1. PtSnHfSe6 (R3, No. 146), isolated sheet, 1 layer thick: r2SCAN+D3(BJ) E_f -0.67 eV atom⁻¹
2. W3Ta2(11-20) surface (R-3m, No. 166), film 9.0 angstroms in thickness: r2SCAN+SOC near-Fermi-level density of states (DOS, window half-width ≈ 0.2 eV) 0.638 states/eV per atom
3. Ga5As4Sb(1 0 0) surface (I-4, No. 82), film 9.1 angstroms in thickness: r2SCAN+D3(BJ)-ATM IP 4.80 eV
4. Tb2B2C3(1 0 0) surface (Cmmm, No. 65), film 6.6 angstroms in thickness: DFT-PBEsol mean NN distance 1.719 Å, z_max − z_min of the slab's atomic positions 5.307 Å, min. internuclear distance 1.326 Å
5. Ga3In4As4Sb3 (Cm, No. 8), neutral missing indium atom (v_In) (next to 3 As and 1 Sb), relative to the pure elements, supercell of 42 atoms: DFT (r2SCAN) (remark: doubtful) formation energy E_f 1.83 eV
6. AlFeLa2O6(1 0 0) surface (I4/m, No. 87), film 8.1 angstroms in thickness: r2SCAN+rVV10 (remark: not the ground state; doubtful: the result may have an error that comes from the set-up or the analysis) max. atomic spin moment ms 3.995 μB
7. MnNiSTe (R3m), sheet, 3 layers: r2SCAN+rVV10 (remark: doubtful) near-Fermi-level density of states (DOS, window half-width ≈ 0.2 eV) 0.436 states/eV per atom, DOS spin polarization near EF 38.09 %, max. atomic spin moment ms 4.099 μB
8. LuCrO4 (I41/amd), (110) surface, 7.4 Å film: MACE-MPA-0 (machine-learned potential) γ_surf 0.76 J m-2
9. TiSi2C3 (P3m1, No. 156), neutral antisite silicon on the carbon sublattice (Si_C) (next to 1 Si and 3 Ti), relative to the pure elements, supercell of 54 atoms: DFT (r2SCAN) formation energy E_f 4.29 eV
10. Ag4InBi (F-43m), Cd substituting for In, 1 in 4: DFT-PBEsol (remark: doubtful) substitutional energy 0.25 eV
11. B8 AlP(11-20) surface, film 8.9 angstroms in thickness: DFT (LDA) near-Fermi-level density of states (DOS, window half-width ≈ 0.4 eV) 0.222 states/eV per atom
12. CaB2C2(1 0 0) surface (I4/mcm, No. 140), film 8.0 angstroms in thickness: revTPSS (remark: doubtful: it includes the strain energy of another functional's geometry) γ_surf 2.28 J m-2